First-principles data

formula; space group; case; functional; remark; result
tetragonal InAgO2; P4mm; -; PBE+D3; doubtful; "N(E) within ~0.2 eV of EF 0.332 states/eV per atom; ⟨vF⟩ 1.913 10⁵ m/s"
orthorhombic ZrHf4C2N3; Imm2; biaxially strained by +1% in the (001) plane; PBE+SOC; -; N(E) within ~0.2 eV of EF 0.269 states/eV per atom
orthorhombic Nb3TaC4; Imm2; in the TaNb3N4 lattice; r²SCAN; -; N(E) within ~0.2 eV of EF 0.702 states/eV per atom
Ti2W2Cu; Cm; -; LDA; -; N(E) within ~0.2 eV of EF 1.028 states/eV per atom
tetragonal In2Sc4SbAs; P4/mmm; -; LAK; -; N(E) within ~0.2 eV of EF 0.761 states/eV per atom
WC-type TaC; P-6m2; -; PBE; -; "N(E) within ~0.2 eV of EF 0.810 states/eV per atom; ⟨vF⟩ 3.729 10⁵ m/s"
RuTiSi4; R-3m; -; PBEsol; -; N(E) within ~0.2 eV of EF 0.382 states/eV per atom
orthorhombic NiPtGeSi; Pmc21; -; revPBE; -; N(E) within ~0.2 eV of EF 0.277 states/eV per atom
Pb2NiN2; I4/mmm; -; rev-vdW-DF2; -; N(E) within ~0.2 eV of EF 0.695 states/eV per atom
trigonal V2SSe3; P3m1; biaxially strained by +1% in the (0001) plane; PBE+D3(BJ); -; "N(E) within ~0.2 eV of EF 0.385 states/eV per atom; spin polarization near the Fermi level -37.25 %; maximum site-projected spin moment 0.835 μ_B; energy relative to the unstrained structure 1.829 meV/atom; mean biaxial stress (tension positive) 1.790 GPa"
monoclinic Pt4Si3Ge; Pm; -; PBE; -; N(E) within ~0.2 eV of EF 0.246 states/eV per atom
trigonal SnTaS2Se2; P3m1; -; rev-vdW-DF2; -; N(E) within ~0.2 eV of EF 0.470 states/eV per atom
osbornite (TiN); -; +1% strain along [001], no Poisson relaxation; LDA; -; "N(E) within ~0.2 eV of EF 0.402 states/eV per atom; ⟨vF⟩ 7.279 10⁵ m/s; energy relative to the unstrained structure 1.735 meV/atom; uniaxial stress (+ tensile, − compressive) 6.226 GPa"
trigonal PbSi2CGe2; P3m1; biaxially strained by +0.8% in the (0001) plane; rVV10; -; "N(E) within ~0.2 eV of EF 0.254 states/eV per atom; energy relative to the unstrained structure 1.110 meV/atom; mean biaxial stress (tension positive) 1.290 GPa"
rhombohedral Ta2NbTi2C5; R3m; uniaxial [0001] strain of -1.5%; PBEsol; -; "N(E) within ~0.2 eV of EF 0.322 states/eV per atom; energy relative to the unstrained structure 3.509 meV/atom; uniaxial stress (+ tensile, − compressive) -7.018 GPa"
CsCl-type LiAu; Pm-3m; in the AuZn lattice; r²SCAN; -; "N(E) within ~0.2 eV of EF 0.215 states/eV per atom; ⟨vF⟩ 11.90 10⁵ m/s; C11 43.86 GPa; C12 47.94 GPa; C44 36.27 GPa"
Ni2Ge; P63/mmc; +1% uniaxial strain along [0001]; r²SCAN; -; N(E) within ~0.2 eV of EF 0.579 states/eV per atom
tetragonal TaTiPb2O6; P4/mmm; uniaxial [110] strain of -0.8%; SCAN; -; "N(E) within ~0.2 eV of EF 0.273 states/eV per atom; spin polarization near the Fermi level 50.63 %"
BiInO2Se; I4mm; -; PBE+D4; -; N(E) within ~0.2 eV of EF 0.170 states/eV per atom
Ge2C3; R3m; -2.25% biaxial strain in the (0001) plane, other dimensions held; rev-vdW-DF2; -; "N(E) within ~0.2 eV of EF 0.119 states/eV per atom; energy relative to the unstrained structure 14.73 meV/atom; mean biaxial stress (tension positive) -9.553 GPa"
trigonal TiWS2Se2; P3m1; 1.5 GPa; PBE; -; N(E) within ~0.2 eV of EF 0.314 states/eV per atom
GaPbTe; R-3m; -1.5% biaxial strain in the (0001) plane, other dimensions held; rev-vdW-DF2; -; "N(E) within ~0.2 eV of EF 0.535 states/eV per atom; energy relative to the unstrained structure 3.407 meV/atom; mean biaxial stress (tension positive) -1.027 GPa"
orthorhombic ScB3N4; Pmm2; -; LDA; -; N(E) within ~0.2 eV of EF 0.174 states/eV per atom
In4NAs3; Pmm2; +1% biaxial strain in the (010) plane; LDA; doubtful: the average over energy may be far from the value at the Fermi level itself, and can even change the other way; N(E) within ~0.2 eV of EF 0.052 states/eV per atom